First-principles data

Q: What does DD-PBE0 on HSE06 geometries give for a N atom occupying an O lattice site next to the Cu interstitial (N_{O}–Cu_{i}) in alpha-quartz SiO2 (space group P3221) (charge +1, spin 1/2, about C1 symmetry, nucleus: Cu with 1 N at 1.82 Å and 3 O at 1.93 to 2.31 Å, part of the defect and with the most spin)?
A: The net spin within the atom's Voronoi cell is 0.798 electrons.

Task: estimate the DD-PBE0 on HSE06 geometries result for N on O's site next to Si on In's site in bixbyite In2O3 (space group Ia-3) (charge +1, spin 1/2, on the In site with 6 O at a mean 2.19 Å, about C1 symmetry, nucleus: Si with 4 O at 1.68 to 1.69 Å, part of the defect, 2.82 Å from the atom with the most spin) (remark: this charge is never the stable one).
Answer: net spin within the atom's Voronoi cell -0.001 electrons

Q: What does PBEsol on HSE06 geometries give for an As substitutional next to a Zn substitutional (AsSi–ZnSi) in diamond cubic Si (space group Fd-3m) (charge 0, spin 1/2, about Cs symmetry, nucleus: Si with 3 Si at 2.33 to 2.36 Å and 1 Zn at 2.41 Å, with the most spin, mean of 2 alike)?
A: The net spin within the atom's Voronoi cell is 0.110 electrons.

Q: What does r2SCAN on HSE06 geometries give for a Si self-interstitial (Si_{i}) in zinc blende SiC (3C polytype, charge +1, spin 1/2, about Cs symmetry, nucleus: Si with 4 C at 1.80 to 1.93 Å and 1 Si at 2.32 Å, 2.32 Å from the atom with the most spin) (remark: this charge is never the stable one; the state is in doubt)?
A: The net spin within the atom's Voronoi cell is 0.022 electrons.